DFT results

Formula  Symmetry  System  Method  Result
(211) MgNi2P surface  No. 62  NM calculation  r²SCAN  vacuum work function 4.24 eV
Th3AsN3  No. 148  -  a search for surface states (r2SCAN)  calculated in-gap extent of unoccupied surface states below the bulk CBM 0.00 eV; calculated energy by which filled surface states extend into the bandgap 0.14 eV; calculated total extent of surface states into the band gap 0.14 eV
PbTi3O7  No. 11  -  r2SCAN+rVV10  electron polaron level below the CBM 0.76 eV; energy gain on self-trapping of an excess electron 0.25 eV; depth of the small electron polaron state localised on titanium 0.76 eV
KInS2  No. 194  -  r²SCAN  modulus of rigidity 26 GPa; elastic modulus 67 GPa
Tl8SeS7O24F8  No. 8  -  HSE  net magnetic moment μ 0.00 μB/atom
Mg4Hg11MoSe16  No. 42  -  r2SCAN+rVV10  E_f -0.46 eV atom⁻¹
AsSO4F3  No. 19  -  HSE06+D3  net magnetic moment μ 0.00 μB/atom
Li5Cu2Si2  No. 164  -  r²SCAN  bulk modulus B 48 GPa
cubic Sc2O3  Ia-3  interstitial H  r2SCAN, against HSE06's band edges  donor ionization energy 2.07 eV; depth of the deepest CTL from the closest band edge 2.07 eV; acceptor transition level relative to the valence band maximum 3.63 eV; formation energy of H_i⁺ at the VBM -1.85 eV
Ag2BeSnS4  No. 121  -  HSE  atomic volume 21.2 Å^3/atom
Ba3Mo2O9  No. 167  -  DD-r2SCANH with spin-orbit coupling  energy by which the lowest direct gap exceeds the band gap with the DD-r2SCANH functional 0.05 eV
Na32Mn7O28(CO4)  No. 1  -  r2SCAN+U  E_f -1.72 eV atom⁻¹